We ran DFT (r2SCAN) on Rb2GaAlF6 (Fm-3m) and found that its formation energy is -3.1 eV per atom.